When an In atom (bonded to 5 O at 2.10 to 2.17 Å) in amorphous InGaZnO4 (defect-free, quenched sample 6) is calculated with DFT (r2SCAN) (remark: such values missed their lab check, which had only other elements; a learned potential made the glass; the sign means little, as η is near 1), the quadrupole coupling C_Q of ¹¹⁵In is -109 MHz and the field-gradient asymmetry η is 0.98.